PBEsol run on IrCu5 (space group C2/m), (100) surface, 6.3 Å film finished: work function φ = 5.15 eV
r²SCAN+rVV10 run on PtSSe3Sn (space group P3m1, no. 156), Bi-on-S substitution, 1 out of 4 (remark: doubtful) finished: density of states N(E) averaged over approximately EF ± 0.4 eV = 0.195 states/eV per atom
vdW-DF-C09 run on Chevrel-phase LaMo6S8, neutral La-on-Mo antisite, 30 atoms per supercell, pure elements as reference (remark: doubtful: it includes the strain energy of another functional's geometry) finished: E_form = -0.05 eV
r²SCAN+D3(BJ) run on K3NaO6SeTe (space group P3, no. 143) finished: heat of formation = -1.68 eV per atom
PBE run on NiTc (space group P4/mmm, no. 123) finished: c-axis resistivity scaling figure of merit (ρ0λ) = 4.767 10⁻¹⁶ Ω m²
PBEsol+U run on TiO2(B) (space group C2/m), (001) surface, 12.4 Å film (remark: doubtful: it includes the strain energy of another functional's geometry) finished: surface energy = 0.60 J m⁻²; vs expt.: TiO2 (rutile, P42/mnm): mean surface energy 2.2 J/m² (surface enthalpy)
LDA run on HfO2 (space group Pca21), (100) surface, 10.5 Å film finished: electron affinity (EA) = 3.49 eV; vs expt.: HfO2 (phase not stated): electron affinity 2.7 eV
r²SCAN+rVV10 run on BaF4Sn (space group P4/nmm, no. 129), 2D form, thickness 1 layer finished: electron affinity (EA) = 1.42 eV